DFT results

r2SCAN on r2SCAN+rVV10 geometries gives a surface O atom (bonded to H and Si, and to Co of the adsorbate; level with the adsorbate-free surface's top heavy atom) beside the adsorbed product of the step O-H* + Co(iPr-amd)2 → O-Co(iPr-amd)* + HiPr-amd (iPr-amd = N,N'-diisopropylacetamidinato) on OH-terminated α-cristobalite SiO<sub>2</sub>(101) bearing 4.9 single Si–OH groups per square nanometer (at a coverage of 0.61/nm²) (remark: the product may have lower forms) a Q<sub>Bader</sub> of O (ground state) of -1.46 e and a final-state partial charge on O from Bader analysis, including the charge of the core hole of -0.90 e.

r²SCAN gives a Hf<sub>La</sub>-Vac<sub>La</sub> pair in hexagonal lanthanum oxide (net charge 0, at the O lattice position having 4 La atoms 2.37 to 2.45 Å away) a Bader charge on a single O atom at 4.1 Å from the defect centre of -1.36 e, a Bader charge on a single O atom at 4.5 Å from the defect centre of -1.33 e and a Bader charge on a single O atom at 5.2 Å from the defect centre of -1.41 e.

r2SCAN on r2SCAN+rVV10 geometries gives a surface O atom (bonded to 2 Ga, and to Hf of the adsorbate; 0.1 Å below the adsorbate-free surface's top heavy atom; one of 2 alike) beside intact adsorbed Hf(NMe2)4 on bare β-Ga2O3(010) (coverage 0.73 per nm²) (remark: the surface is metastable, as it has a lower form; partly dissociated, with a bond stretched by over 18%; a bond of the surface opens) a Q<sub>Bader</sub> of O (ground state) of -1.29 e, a final-state partial charge on O from Bader analysis, including the charge of the core hole of -0.79 e and a max–min spread in initial-state O 1s chemical shifts among like atoms of 0.14 eV.

r²SCAN gives the point defect Mo<sub>Ti</sub> in rutile titanium dioxide (charge state +2) an average partial charge from Bader analysis of 2 oxygen atoms 1.8 Å away from the defect center of -1.08 e, a Bader charge on a single O atom at 1.9 Å from the defect centre of -1.10 e, an average partial charge from Bader analysis of 3 oxygen atoms 2.0 Å away from the defect center of -1.14 e, an average partial charge from Bader analysis of 2 titanium atoms 3.0 Å away from the defect center of 2.33 e, an average partial charge from Bader analysis of 2 oxygen atoms 3.4 Å away from the defect center of -1.17 e and an average partial charge from Bader analysis of 2 oxygen atoms 3.5 Å away from the defect center of -1.16 e.

r2SCAN on r2SCAN+rVV10 geometries gives a surface O atom (bonded to Zn, and to Ta of the adsorbate; accepting an H bond from O; level with the adsorbate-free surface's top heavy atom) beside the adsorbed product of the step O-H* + Ta(NMe2)5 → O-Ta(NMe2)4* + HNMe2 on wurtzite ZnO(10-10) hydroxylated to 3.0 terminal and 3.0 bridging OH plus 3.0 adsorbed H<sub>2</sub>O per nm² (at a coverage of 0.75/nm²) (remark: the product may have lower forms) a Q<sub>Bader</sub> of O (ground state) of -1.20 e and a final-state partial charge on O from Bader analysis, including the charge of the core hole of -0.74 e.

r²SCAN predicts that a Sr<sub>Zr</sub>-Ta<sub>Zr</sub> pair in monoclinic zirconia (charge state -1) has a Bader charge on a single O atom at 1.3 Å from the defect centre of -1.25 e, a Bader charge on a single O atom at 1.4 Å from the defect centre of -1.23 e, a Bader charge on a single O atom at 2.4 Å from the defect centre of -1.26 e, a Bader charge of one O atom 2.7 Å from the defect center (lower value of the 2 types at that distance) of -1.35 e, a Bader charge of one O atom 2.7 Å from the defect center (higher value of the 2 types at that distance) of -1.28 e and a Bader charge on a single O atom at 2.9 Å from the defect centre of -1.34 e.

r2SCAN on r2SCAN+rVV10 geometries predicts that an O atom (in Cl2MoO2; bonded to Mo) of reacted MoO2Cl2 (inserted into a surface Ge-Ge bond) on germanium (100) surface in the 2×1 reconstruction with one hydrogen atom bonded to each dimer atom (at a coverage of 0.78/nm²) (remark: other products may be lower) has a Q<sub>Bader</sub> of O (ground state) of -0.74 e.

r²SCAN gives a Ca<sub>Hf</sub>-Ta<sub>Hf</sub> pair in baddeleyite-type hafnium oxide (charge -1, atom: O with 1 Ta at 1.96 Å, 1 Hf at 2.01 Å and 1 Ca at 2.21 Å, 2.0 Å from the defect) a QTAIM atomic charge of O in the ground state of -1.24 e and a change in O Bader charge relative to the perfect crystal of 0.05 e.

r2SCAN on r2SCAN+rVV10 geometries gives an O atom (in C12H10Co2O6; bonded to C; 2.8 Å above the adsorbate-free surface's top heavy atom) of reacted dicobalt hexacarbonyl tert-butylacetylene (rearranged) on bare, unpassivated (10-10) AlN (at a coverage of 0.59/nm²) (remark: other products may be lower) a Q<sub>Bader</sub> of O (ground state) of -1.15 e.

r²SCAN gives a La<sub>Al</sub>-Si<sub>Al</sub> pair in alpha-alumina (charge -1, atom: O with 1 Si at 1.69 Å, 2 Al at 1.87 to 2.01 Å and 1 La at 2.42 Å, 1.7 Å from the defect) a QTAIM atomic charge of O in the ground state of -1.65 e and a change in O Bader charge relative to the perfect crystal of 0.02 e.

r²SCAN predicts that Mg on Hf's site next to Ti on Hf's site in HfZrO4 (Pc) (polar orthorhombic phase, Hf and Zr in alternate (001) planes, charge -2) has a Bader charge on a single O atom at 0.9 Å from the defect centre of -1.21 e, a Bader charge on a single O atom at 2.1 Å from the defect centre of -1.33 e, a Bader charge on a single O atom at 2.4 Å from the defect centre of -1.36 e, a Bader charge on a single O atom at 2.5 Å from the defect centre of -1.28 e, a Bader charge on a single O atom at 2.6 Å from the defect centre of -1.31 e and a Bader charge on a single O atom at 2.8 Å from the defect centre of -1.31 e.

r2SCAN on r2SCAN+rVV10 geometries gives an O atom (in O4Ru; bonded to Ru, and to 2 Ga of the surface) of reacted RuO4 (split into O3Ru (on Ga and N) and O (on Ga)) on bare, unpassivated (10-10) GaN (at a coverage of 1.01/nm²) (remark: other products may be lower; less sure, as electrons probably drifted into a level that the hole pulls down) a final-state partial charge on O from Bader analysis, including the charge of the core hole of -0.74 e and an adsorbate Bader electron gain in the core-hole state (overstates charge transfer) of 0.49.

r2SCAN on r2SCAN+rVV10 geometries predicts that a surface O atom (bonded to 2 Ir, and to Ru of the adsorbate; 0.4 Å above the adsorbate-free surface's top heavy atom) beside the adsorbed product of the step Ru(EtCp)2 → Ru(EtCp)* + EtCp* on Ir(111)-(2×2)-O (θ = 1/4, fcc sites) (at a coverage of 0.98/nm²) (remark: the product may have lower forms) has a Q<sub>Bader</sub> of O (ground state) of -0.83 e and a final-state partial charge on O from Bader analysis, including the charge of the core hole of -0.65 e.

r2SCAN on r2SCAN+rVV10 geometries gives a surface O atom (bonded to Mo of the adsorbate; 3.4 Å above the adsorbate-free surface's top heavy atom) beside reacted MoF6 (split into F5MoO (with O from the slab, on In) and F (on In)) on bare bixbyite In2O3(111) (coverage 0.56 per nm²) (remark: other products may be lower) a Q<sub>Bader</sub> of O (ground state) of -0.68 e.

r²SCAN predicts that P on Si's site next to a vacancy of Zr in ZrSiO4 (I41/amd) (charge -1, atom: O with 1 O at 1.49 Å and 1 Si at 1.70 Å, 1.9 Å from the defect) has a QTAIM atomic charge of O in the ground state of -0.79 e and a change in O Bader charge relative to the perfect crystal of 0.69 e.

r²SCAN gives an O atom (bonded to 3 Hf at 2.01 to 2.22 Å; 2.9 Å from the defect's centre; 4.8 Å into the monoclinic HfO2(001) from the electrode's outer plane) at Cl on O's site (2.2 Å into the monoclinic HfO2(001) from the electrode's outer plane) in a stack of m-phase HfO<sub>2</sub>(001) contacted on both sides by Ti<sub>3</sub>AlC(001) (remark: one small model of the interface; the stack's own moments are left out) a topological (Bader) charge of O in the ground state of -1.35 e and a change in the atom's electron count on creating its core hole, for bands within about 1 eV of the Fermi level of 0.00.